According to r2SCAN+D3(BJ), Sb4SeTe5 (Cm) (at 2 GPa) has a theoretical min. direct gap of 0.146 eV.

At the DFT-PBEsol level, MnS (Cmc2_1) (uniaxial [001] strain of +1%, laterally clamped) shows a magnetic moment per atom of 0.00 μB per atom.

According to DFT (r2SCAN), rock-salt NZr has a DOS near E_F (about ±0.2 eV) of 0.327 states/eV per atom and a Fermi velocity averaged over the Fermi surface of 10.39 10⁵ m/s.

According to DFT-PBEsol, Be2PtRu (P4/mmm) (sheared by +3.6% between the [100] and [001] axes) has a theoretical band-gap energy of 0.00 eV.